Calculations on Ca3MnO4 [C2/m, no. 12] (+1% (010) biaxial strain, out-of-plane dimension fixed) with rigid-ion Morse (force field) yield an elastic strain energy of 2.207 meV/atom and an average of the two in-plane principal stresses (tension taken as positive) of 2.664 GPa.